When an O atom (bonded to 2 In, 1 Ga and 1 Zn; 2.86 Å from the defect) at an O vacancy holding one H (charge -1; as H on metal; the missing O was bonded to 2 Ga and 1 Zn; nearest metals Ga at 1.9 Å, Zn at 2.1 Å, Ga at 2.7 Å, Ga at 3.1 Å and Zn at 3.4 Å) in non-crystalline InGaZnO4 is calculated with LAK on r2SCAN geometries (remark: such values missed their lab check; a learned potential made the glass; it may ionize in a larger cell; metals trap two of the electrons, and in HSE06 such forms are almost never as stable as charge +1), the ¹⁷O quadrupolar coupling constant C_Q is 2.21 MHz.